{"compound": "α-AlF3(01-12) with one extra AlF3 formula unit", "system": "reaction AlI2* + F* → AlFI2(g) at the added Al atom (originally bonded to 5 F), 1.92 nm² cell", "method": "rev-vdW-DF2//r2SCAN+rVV10", "remark": "not checked against measurements; a state may be metastable", "desorption energy of the etch product [eV]": 2.48}